DFT results

decomposition of adsorbed SiFCH3 to adsorbed CH3 and adsorbed SiF on Co/Si-terminated CoSi(100) by optB88-vdW//rev-vdW-DF2 (remark: not checked against measurements) => energy of reaction with all species adsorbed separately 0.51 eV